First-principles data

BaCs₂I₄ in C2 / hybrid DFT (HSE06) / calculated electronic band gap: 4.63 eV